Simulation summary

compound & symmetry & case & method & remark & formation energy from the elements [eV atom⁻¹] \\
\hline
defect pyrochlore TaAgO$_{3}$ & - & - & DFT-PBE & doubtful: it includes the strain energy of another functional's geometry & -2.0 \\
MoVSe$_{4}$ & Pc & - & DFT-PBE & doubtful: it includes the strain energy of another functional's geometry & -0.3 \\
MgCdZn$_{4}$S$_{6}$ & R3m & - & MACE-MPA-0 (machine-learned potential) & - & -0.9 \\
Sr2ZrTiO6 & P4/mmm & - & revPBE & doubtful: it includes the strain energy of another functional's geometry & -3.0 \\
TiSn$_{3}$Se$_{8}$ & R$\bar{3}$m & - & LAK & doubtful: it includes the strain energy of another functional's geometry & -0.5 \\
Ta$_{2}$Nb$_{2}$CN$_{3}$ & P4/mmm & - & DFT-PBE & - & -0.9 \\
B$_{6}$As & R$\bar{3}$m & - & DFT-PBE & - & -0.2 \\
rhombohedral Al$_{9}$Ni$_{3}$Tb & R32 & - & DFT-PBE & - & -0.5 \\
ordered Sr$_{2}$Hg$_{0.5}$Cd$_{0.5}$Ge & R$\bar{3}$m & - & PW91 & doubtful: it includes the strain energy of another functional's geometry & -0.5 \\
As2O3 & - & sheet & SevenNet-0+D3(BJ) (machine-learned potential) & - & -1.2 \\
LiAgF2 & Cm & - & AM05 & doubtful: it includes the strain energy of another functional's geometry & -1.9 \\
Li$_{7}$Mn$_{4}$IrO$_{12}$ & C2 & - & rSCAN & doubtful: it includes the strain energy of another functional's geometry & -2.1 \\
Cr$_{3}$BSb & Cmcm & - & DFT-PBE & - & 0.1 \\
BiRuO$_{3}$ & R3c & - & DFT-PBEsol & - & -1.0 \\
TaGe2 & I4/mmm & - & DFT (LDA) & doubtful: it includes the strain energy of another functional's geometry & -0.3 \\
ZnSnN$_{2}$ & P$\bar{6}$m2 & - & DFT (LDA) & - & 0.4 \\
CdPb$_{3}$SeTe$_{3}$ & P4/mmm & - & DFT-r2SCAN & doubtful: it includes the strain energy of another functional's geometry & -0.5 \\
In3GaP4 & I-43m & - & DFT (LDA) & - & 0.2 \\
NbSiO$_{4}$ & I$\bar{4}$m2 & - & DFT (LDA) & doubtful & -2.8 \\
PbLaSn$_{2}$O$_{6}$ & R32 & - & MACE-MPA-0 (machine-learned potential) & - & -2.0 \\
ordered GaSn$_{0.75}$Si$_{0.25}$ & I$\bar{4}$2m & - & PET-OMAD-S (machine-learned potential) & - & 0.1 \\
NbSnS$_{2}$Se$_{2}$ & Cm & - & PET-MAD-S 1.6 (machine-learned potential) & doubtful: it includes the strain energy of another functional's geometry & -0.6 \\
CuTiN$_{2}$ & P6$_{3}$/mmc & - & SevenNet-l3i5 (machine-learned potential) & - & -0.4 \\
ordered Sn$_{0.5}$Ge$_{0.25}$Si$_{0.25}$O$_{2}$ & Pmmm & - & BLYP & - & -1.5 \\